With r²SCAN+D3(BJ)-ATM, we obtain for a neutral Ga vacancy defect (VGa) (site 2 of 3) in ordered Ga₀.₇₅Al₀.₂₅Se (P6₃mc) (48 atoms per supercell, pure elements as reference) a ΔEf of 3.1 eV.
With DFT (LDA), we obtain for the (001) surface of Cs2MoO2S2 (C2/c) (4.4 Å film) an ionization potential (IP) of 5.5 eV.
With DFT (r2SCAN), we obtain for the Ti₂InN (112̄0) surface (R3m) (7.6 Å thick layer) an E_vac − EF of 3.5 eV.
Calculations on a neutral O vacancy defect (VO) (site 1 of 2) in SrW₂O₆ (C2/m) (27 atoms per supercell, pure elements as reference) with r²SCAN+rVV10 (remark: doubtful: it includes the strain energy of another functional's geometry) yield a ΔEf of 5.7 eV.
With TM, we obtain for Re substituting for Cr (ReCr) in chromium gallium carbide MAX phase (1 out of 16) (remark: doubtful: it includes the strain energy of another functional's geometry) a substitution energy of 1.1 eV.
With HSEsol, we obtain for the RhCoPt₂ (112̄0) surface (R3̄m) (8.1 Å thick layer) a magnetic moment per atom of 1.2 μB per atom.
With DFT-PBEsol, we obtain for the (100) surface of Li2MnTeO6 (C2) (9.5 Å film) a maximum local spin moment of 2.456 Bohr magnetons.
Calculations on the Pt₃In₈Ga (111) surface (Pm3̄m) (7.4 Å thick layer) with r²SCAN+SOC yield an E_vac − EF of 4.2 eV.
With r²SCAN+SOC, we obtain for the dizirconium silicide (101̄0) surface (P6̄2m) (6.3 Å thick layer) a density of states within about 0.2 eV of the Fermi energy of 1.427 states/eV per atom.
Calculations on Ca₂Pb₃As₃O₁₂Br (P6₃/m) with DFT (r2SCAN) yield a cell volume per atom of 16 Å^3/atom.
With DFT (LDA), we obtain for the Y₂Ni₂Sn (010) surface (Immm) (5.6 Å thick layer) (remark: doubtful: it includes the strain energy of another functional's geometry) a surface energy per unit area of 1.5 J/m2.
Calculations on Pt₂NiAgCu₈ (P2/m) with DFT (r2SCAN) yield a density of states within about 0.4 eV of the Fermi energy of 0.535 states/eV per atom.
With vdW-DF3-opt2, we obtain for the Ba₂La₄As₃N₂ (101) surface (I4/mmm) (14.3 Å thick layer) a density of states within about 0.2 eV of the Fermi energy of 0.340 states/eV per atom.
With SCAN+rVV10, we obtain for ZrRhPdAl (I4̄m2) a density of states within about 0.2 eV of the Fermi energy of 0.304 states/eV per atom and an average band velocity magnitude at EF of 3.182 10⁵ m/s.
Calculations on neutral Li in an interstitial position (Liᵢ) in GaAlS₃ (Pnma) (40 atoms per supercell, pure elements as reference) with optB86b-vdW (remark: doubtful: it includes the strain energy of another functional's geometry) yield a ΔEf of -0.5 eV.
Calculations on F substituting for O (FO) in copper(II) oxide (P4₂/mmc) (with 5% fluorine) with DFT (r2SCAN) yield a density of states within about 0.4 eV of the Fermi energy of 0.587 states/eV per atom.
With DFT (r2SCAN), we obtain for the (0001) surface of MnPt2Al4 (R-3m) (13.5 Å film) (remark: doubtful) a surface energy per unit area of 1.6 J/m2.
Calculations on Sb substituting for P (SbP) in Nb₅Ni₄P₄ (P1̄) (1 out of 8) with DFT (r2SCAN) yield a density of states within about 0.4 eV of the Fermi energy of 0.476 states/eV per atom.
Calculations on C substituting for N (CN) (next to 2 Nb, 1 Ti and 3 W) in TiNbW₂N₄ (Amm2) (1 out of 12) with DFT-PBEsol yield a substitution energy of 0.6 eV.
Calculations on Si substituting for Ge in CaNiAgGe (P4/nmm) (1 in 8) with PET-MAD-S 1.6 (machine-learned potential) yield a substitution energy of -0.1 eV.
With DFT (r2SCAN), we obtain for the Ir₂O₂F₃ (001) surface (C2/c) (10.8 Å thick layer) a surface energy per unit area of 1.6 J/m2.
With DFT-PBEsol, we obtain for a sheet of ZrSSe an a-axis lattice constant of 3.686 Å, an average nearest-neighbor distance of 2.588 Å, a thickness between the outermost atoms of 3.021 Å and an average distance from Zr to its 6 nearest neighbors of 2.611 Å.
Calculations on the BaAg₂GaSn (100) surface (P4/nmm) (9.5 Å thick layer) with vdW-DF3-opt2 yield an E_vac − EF of 3.7 eV.
Calculations on MnCo₃ (R3̄m) with MACE-MPA-0 (machine-learned potential) yield a polycrystalline shear modulus in the Voigt-Reuss-Hill approximation of 74.83 GPa, a modulus of elasticity (Hill average) of 187.0 GPa, an elastic tensor component C11 of 234.7 GPa, an elastic tensor component C12 of 93.88 GPa, an elastic tensor component C13 of 43.12 GPa and an elastic tensor component C33 of 290.2 GPa.
Calculations on Ta substituting for Mo (TaMo) in molybdenum phosphide (P3m1) (1 out of 18) with DFT-PBEsol yield a density of states within about 0.4 eV of the Fermi energy of 0.412 states/eV per atom.
Calculations on Pd substituting for Pt (PdPt) in RhPt₃ (Pm3̄m) (with 3.7% palladium) with hybrid DFT (HSE06) yield a density of states within about 0.4 eV of the Fermi energy of 1.236 states/eV per atom.
With DFT (r2SCAN), we obtain for a neutral Co-on-Y antisite in Y2CoNiO6 (R-3) (40-atom cell) a mean outward displacement of first-shell atoms from the defect site of -0.307 Å and a largest host-atom relaxation distance of 0.315 Å.
Calculations on the cobalt monosilicide (100) surface (Pnma) (10.6 Å thick layer) with PBEsol+DMFT yield a highest long-lived on-site d-electron moment in the paramagnetic (PM) phase of 0.517 Bohr magnetons, a maximum short-time (τ = 0) d-shell moment of 1.451 Bohr magnetons and a quasiparticle mass enhancement factor m*/mb of 1.850.
With DFT-PBEsol, we obtain for a neutral Ge self-interstitial (Geᵢ) in ordered Ge₂.₅Si₁.₅C₃ (P1) (28 atoms per supercell, pure elements as reference) a ΔEf of 3.9 eV.
Calculations on KClF₆ (R3̄) with DFT (r2SCAN) yield a cell volume per atom of 14 Å^3/atom.
With DFT (r2SCAN), we obtain for TiSiO4 (P63mc) (remark: doubtful) a hole eff. mass (directional harmonic avg.) of 1.875 mₑ.
With r²SCAN+SOC, we obtain for Ti₃TaRu₂ (P4/mmm) a calculated band gap of 0.0 eV.